A surface Ti atom (bonded to 5 O, and to F of the adsorbate; 1.5 Å below the adsorbate-free surface's top heavy atom) beside reacted HF (split into F (on Ti) and H (on O)) on hydroxylated anatase TiO2(001) at a terminal OH coverage of 4.7 nm⁻² (adsorbed at an areal density of 0.78/nm²) was studied in PBEsol ΔSCF on r²SCAN+rVV10 geometries (remark: its lab check passed, but had no case like this; the real surface's full reconstruction is left out; its calibration, in a metal, may not carry over; other products may be lower; less sure for a transition metal in a compound), where its Ti 2p3/2 binding energy (referenced to the vacuum level of the adsorbate-free surface, calibrated to one measured line) equals 463.03 eV. A surface Ti atom (bonded to 5 N, and to F of the adsorbate; 0.1 Å below the adsorbate-free surface's top heavy atom; one of 4 alike) beside intact adsorbed TaF5 on pristine TiN(100) (adsorbed at an areal density of 0.86/nm²) was studied in r²SCAN ΔSCF on r²SCAN+rVV10 geometries (remark: its lab check passed, but had no case like this; its calibration, in a metal, may not carry over), where its Ti 2p3/2 core-level binding energy (CLBE, Fermi-level reference, aligned to one measured peak) equals 454.84 eV.